Task: estimate the DFT-HSE06 result for a neutral Y interstitial in Y8CN3 [R-3m] (48-atom cell, from the pure elements) (remark: doubtful: it includes the strain energy of another functional's geometry).
Answer: ΔE_f 4.2 eV

Task: estimate the DFT-PBEsol result for a neutral Ge_Ni center (next to 4 Ge and 8 Ni) in tetragonal iron nickel germanide FeNi₆Ge [#123] (pure-element reservoirs, 32-atom supercell).
Answer: ΔE_f 0.7 eV

Task: estimate the SevenNet-l3i5 (machine-learned potential) result for a neutral Pd-on-Ge antisite (next to 4 Ni, 4 Pd and 1 Rh) in RhPdNi2Ge2 [P4mm] (24-atom cell, from the pure elements).
Answer: ΔE_f 2.1 eV

Q: What does DFT-PBEsol give for a neutral Rh vacancy (site 2 of 3) in Y4Rh3Pt [P4/mmm] (32-atom cell, from the pure elements)?
A: The ΔE_f is 1.3 eV.